{"formula": "SnPb3Ge4", "sg": "P3m1, #156", "xc": "LDA", "lowest optical phonon at the zone centre (negative if imaginary) [cm⁻¹]": 21.62}